DFT results

Crystal  Method  Remark  Result
(10-14) grain boundary in Ru with C substituted at the small-volume site  PET-MAD (a learned potential)  -  grain boundary segregation energy per defect -0.782 eV; specific grain-boundary energy 1.09 J m-2; excess volume 0.338 angstrom
oxygen on Rh(111), after 3.5 L of O2 at 300 K  kinetic Monte Carlo on the mean of r²SCAN and BEEF-vdW  -  θO 0.32 ML
phosphorus dopant occupying void site 1, next to 1 Ti, in the amorphous Ti0.50Si0.50 layer of a contact to silicon (sample 24)  PET-MAD (a learned potential, unrelaxed)  -  E_seg relative to the bulk 1.76 eV
O adlayer on a monolayer V film on the Re(0001) substrate  the mean of r²SCAN and BEEF-vdW  may be unconverged  Φ(1/4 ML) − Φ(clean) -0.17 eV